intermediate of the gas-phase oxidative addition Ru(chd)(CO)2 + HCl → RuH(chd)Cl(CO)2, singlet, with both the old and the new bonds; chd: 1,3-cyclohexadiene; PW6B95-D3(BJ)//ωB97X-D3(BJ) (remark: not checked against measurements); enthalpy at 298 K relative to the separated reactants -27.5 kJ/mol
a-SiBCN containing 8 at.% H (Si₂₈B₂₄N₅₄C₈H₁₀ cell), one Ar atom, lowest-energy solute site in one amorphous cell, centred 2.57 Å from the nearest atom of the solute-free host, minimum solute–host separation r(Ar–H) = 2.59 Å; rev-vdW-DF2 on r2SCAN+rVV10 geometries (remark: not checked against measurements; the glass is a bond-switching model); solution energy (from the free gas, negative if bound) -0.08 eV
gas-phase NH₃⁺ formation via e⁻ + InH(NH₃) → InH + NH₃⁺ + 2e⁻; PBE0-D3(BJ)//ωB97X-D3(BJ) (remark: not checked against measurements); thermochemical threshold energy at 0 K 10.41 eV
reaction Al(CH3CH(CH2)CH3)3I* + TiI3* → Al(CH3CH(CH2)CH3)2I* + Ti(CH3CH(CH2)CH3)I3* on Al-terminated γ-TiAl(110); RPBE//rev-vdW-DF2 (remark: this method puts whole depositions too far uphill); reaction energy (each species adsorbed separately) 0.23 eV
orthorhombic Sb2Se3 [Pnma], Er on Sb's site, on the 4c site with 6 Se neighbours at a mean 2.95 Å; r2SCAN+rVV10 with HSE06 band edges (remark: the carriers may be the host's own; a charge may not be stable; 4f levels left out); transition level above valence band (+2/0) 0.27 eV; transition level below conduction band (+2/0) 1.14 eV; transition level above valence band (0/-2) 1.28 eV; transition level below conduction band (0/-2) 0.13 eV
wurtzite AlN doped with 41.7% Sc on the cation sites, (0001) film biaxially strained by -1%, one Al₂₈Sc₂₀N₄₈ SQS, P reversal in 48 f.u., lowest path found, path unconstrained; HSE06 on r2SCAN+rVV10 geometries; calculated band gap (at the transition state) 4.23 eV
diamond cubic Si [Fd-3m], As on Si's site next to Zn on Si's site, charge 0, spin 1/2, about Cs symmetry, nucleus: Zn with 3 Si at 2.34 to 2.42 Å and 1 As at 2.45 Å, part of the defect, 2.41 Å from the atom with the most spin; HSE06 (remark: the isotropic part lacks core polarization); isotropic ⁶⁷Zn hyperfine coupling a -21.0 MHz; axial ⁶⁷Zn hyperfine coupling b (A∥ = a + 2b) 10.8 MHz
bare monoclinic ZrO2(-111), ordered monolayer of the thiol C2H6S (R-SH → RS* + H*, R = ethyl, H* on a surface anion); r2SCAN+rVV10 on rev-vdW-DF2 geometries (remark: this kind of calculation missed its lab check; at one density or more, protons moved, so the layer isn't quite the equation's product); packing density with the lowest energy per molecule (out of 2.25 and 4.51) 2.25 molecules/nm²